Calculated properties

compound & symmetry & method & remark & energy of formation [eV per atom] \\
\hline
monoclinic Ba₄SnSiO₈ & No. 6 & WC & doubtful: it includes the strain energy of another functional's geometry & -2.59 \\